{"formula": "CaGa2Sr3", "sg": "P4/mmm", "xc": "WC", "V/N [Å^3/atom]": 33.6}
{"formula": "SnSi2O6", "sg": "Ima2", "xc": "GGA-PBEsol", "V/N [Å^3/atom]": 15.1}
{"formula": "AlRu7", "sg": "P-6m2", "xc": "GFN1-xTB (tight binding)", "V/N [Å^3/atom]": 13.8}
{"formula": "LaTe2Tl", "sg": "R3m", "xc": "WC", "V/N [Å^3/atom]": 37.0}